Computed values

HCHO* dissociation to CH₂* and O* on the Rh(111) surface at a Cp precoverage of 1.9 nm⁻² (1.57 nm² of surface per periodic cell) was studied in rev-vdW-DF2, where its C-O distance in the transition state (breaking bond) equals 2.10 Å, its magnitude of the transition state's imaginary frequency (rigid slab) equals 394 cm-1, its net Bader charge on the adsorbate in the transition state equals -0.76 e and its zero-point correction to the forward barrier equals -0.08 eV.